DFT results

crystal & space group & case & functional & remark & A$_{iso}$(¹³C) [MHz] & axial component b of the carbon-13 hyperfine tensor (A∥ = a + 2b) [MHz] & Voronoi atomic spin population ρ [electrons] \\
\hline
4H-SiC & P6$_{3}$mc & N-N pair ($\mathrm{N_{i}}$–$\mathrm{N_{i}}$), 4H polytype, charge -1, spin 1/2, about C1 symmetry, nucleus: C with 4 Si at 1.83 to 1.96 Å, 2.3 Å from the atom with the most spin & PBEsol on HSE06 geometries & this charge is never the stable one & 69.2 & 10.6 & 0.112 \\